Computed values

Task: estimate the B3LYP-D4/C-PCM with no outer waters result for [TiO(C$_{2}$H$_{3}$O$_{2}$)(OH)$_{3}$(H$_{2}$O)]2− in water (distorted octahedral, singlet, ligand bound by 1 carboxyl O; ligand, in any protonation state: acetate).
Answer: bond length from Ti to the ligand's carboxyl O 2.489 Å, bond length from Ti to oxo 1.684 Å, shortest bond length from Ti to hydroxide 1.944 Å, longest bond length from Ti to hydroxide 1.971 Å and bond length from Ti to water 2.322 Å

Task: estimate the B3LYP-D4/C-PCM with no outer waters result for aqueous-phase [Ti(C$_{8}$H$_{5}$O$_{4}$)(OH)$_{3}$(H$_{2}$O)$_{2}$] (distorted octahedral, singlet, ligand bound by 1 carboxyl O, protonated at carboxyl O; ligand, in any protonation state: phthalate).
Answer: bond length from Ti to the ligand's carboxyl O 2.061 Å, shortest bond length from Ti to hydroxide 1.809 Å, longest bond length from Ti to hydroxide 1.845 Å, shortest bond length from Ti to water 2.239 Å and longest bond length from Ti to water 2.247 Å

Q: What does B3LYP-D4/C-PCM with no outer waters give for aqueous-phase [Ti(C$_{6}$H$_{4}$NO$_{2}$)(OH)$_{3}$(H$_{2}$O)] (distorted octahedral, singlet, ligand bound by 1 carboxyl O and 1 ring N; ligand, in any protonation state: picolinate)?
A: The bond length from Ti to the ligand's carboxyl O is 2.047 Å, the bond length from Ti to the ligand's ring N is 2.259 Å, the shortest bond length from Ti to hydroxide is 1.830 Å, the longest bond length from Ti to hydroxide is 1.852 Å and the bond length from Ti to water is 2.283 Å.